| formula | space group | system | method | remark | result |
|---|---|---|---|---|---|
| bare TiN(100) | - | bis(ethylbenzene)molybdenum adsorbed on a full inhibitor layer of ethanol (bound by EtOH → C2H5O* + ½ H2; 6.7 per nm²), less one molecule per cell,, 1.78 nm² cell | transition-state theory on r2SCAN+rVV10 | not checked against measurements; with estimated vibrations | Arrhenius activation energy of molecular desorption (250 °C) 0.78 eV; log10 of the prefactor of molecular desorption in s⁻¹ (250 °C) 18.4; log10 of the rate constant of molecular desorption in s⁻¹ (150 °C) 9.2; log10 of the rate constant of molecular desorption in s⁻¹ (250 °C) 11.0; log10 of the rate constant of molecular desorption in s⁻¹ (350 °C) 12.1 |
| formation of cyclo[C(C)CCCHCHCH]* and H* from cyclo[C(C)CCHCHCHCH]* on the Ru(10-15) facet | - | - | optB88-vdW//rev-vdW-DF2 | not checked against measurements | reaction energy (each species adsorbed separately) 0.40 eV |
| adsorbed H adatom on a free-standing pentagonal PdSe2 sheet one layer thick | - | - | DFT-HSE06 | such sites, shapes and spins missed their lab check | height of the H atom above the sheet's outer atomic plane (charge 0) 1.56 Å; Bader charge of the H atom (charge 0) -0.08 e; net spin moment (charge -1) 0.0 μB; distance from the H atom to its nearest neighbour, Se (charge -1) 1.50 Å; height of the H atom above the sheet's outer atomic plane (charge -1) 1.53 Å; Bader charge of the H atom (charge -1) -0.14 e |
| InGaZnO4 | P2/m | substitutional yttrium impurity at the gallium site, Ga and Zn ordered in rows, charge 0, atom: Ga with 5 O at 1.86 to 2.20 Å, 4.6 Å from the defect | DFT-r2SCAN | - | Bader charge of Ga (ground state) 1.93 e; change in the Bader charge of Ga (from the perfect crystal) 0.00 e |
| amorphous In-Ga-Zn-O (In:Ga:Zn = 10:1:1) | - | O atom (bonded to 4 In; to 3 In without the defect; 3.06 Å from the defect) at interstitial H (charge -1; as H on metal; nearest metals In at 1.8 Å, In at 2.0 Å, Ga at 3.2 Å, In at 3.3 Å and Zn at 3.5 Å) | HSE06 on r2SCAN geometries | such values missed their lab check; a learned potential made the glass; usually not the lowest form at this charge | quadrupole coupling C_Q of ¹⁷O 2.47 MHz |
| ScCu4Sn | F-43m | r2SCAN structure | r2SCAN with spin–orbit coupling + Boltzmann transport with a constant mean free path | not checked against measurements; the lattice has imaginary phonons at 295 K in one or more functionals | transverse orbital magnetoresistance Δρ/ρ (averaged over three axes, with field times mean free path at 100 T nm) 1.4 %; transverse orbital magnetoresistance Δρ/ρ (averaged over three axes, with field times mean free path at 1000 T nm) 32 %; longitudinal orbital magnetoresistance Δρ/ρ (averaged over three axes, with field times mean free path at 100 T nm) 0.80 %; longitudinal orbital magnetoresistance Δρ/ρ (averaged over three axes, with field times mean free path at 1000 T nm) 14 % |
| clean silicon (001) surface with a 2×1 reconstruction | - | reaction Ge (adatom) + Si (top layer) → Ge (top layer) + Si (adatom) (an adatom's exchange into the top layer), periodic surface cell, 2.36 nm² | r2SCAN+rVV10 | not checked against measurements; a bare dimer is flat rather than buckled in some state | reaction energy 0.64 eV; reaction energy (to the product, at the best site found) 0.29 eV |
| an interstitial O2 molecule in amorphous In-Zn oxide (In:Zn = 1:1) | - | at a site beside a void where it rests at charge 0 as a triplet O2 molecule, with O bonded to Zn at 2.39 Å, and O bonded to Zn at 2.46 Å | DFT-HSE06 | a learned potential made the glass; not checked against measurements, and a related check on crystals missed; one site in one model; includes a lasting rearrangement of the glass | transition level below conduction band (0/-2) 0.44 eV; transition level below conduction band (-1/-2) 0.26 eV |
| Cl-terminated Si(111) (one Cl per top-layer Si atom) | - | C atom (in CH3; bonded to 3 H, and to Si of the surface) of reacted InMe3 (split into C2H6ClIn (with Cl from the slab, with no bond to the surface) and CH3 (on Si)), coverage 0.87 × 10¹⁴ cm⁻² | HSE06 ΔSCF on r2SCAN+rVV10 geometries | its lab check passed, but had no case like this; other products may be lower | core-level C 1s binding energy (from the vacuum level of the adsorbate-free surface, calibrated to one measured line) 288.87 eV |
| an isolated pair of neutral Sr and Xe atoms | - | lowest electronic state found, relative to the separate atoms | scalar-relativistic LDA | not checked against measurements | interaction energy (1.4 Å apart) 68.42 eV; interaction energy (1.5 Å apart) 50.15 eV; interaction energy (1.6 Å apart) 36.18 eV; interaction energy (1.8 Å apart) 18.96 eV; interaction energy (2 Å apart) 9.944 eV; interaction energy (2.2 Å apart) 5.181 eV |
| gas-phase reaction Si(CH3)3(NHSi(CH3)3) + SiH3OH → Si(CH3)3(OSiH3) + Si(CH3)3(NH2) | - | second reactant: a molecular model of a lone silanol, in its smallest model; surface modeled: silica | r2SCAN-D4//ωB97X-D3(BJ) | not checked against measurements | activation enthalpy at 298 K (from separated reactants, singlet path) 69.9 kJ/mol |
| peroxide defect (q = +2) formed by hole self-trapping in amorphous In-Ga oxide with In:Ga = 2:1 | - | in the few-Å vicinity of a VBM O atom, initially threefold coordinated by In (2.06, 2.10, 2.28 Å) | DD-PBE0 | a learned potential made the glass; not checked against measurements, and a related check on crystals missed; a single hole may be bound too weakly; one site in one model | effective correlation energy U -0.47 eV |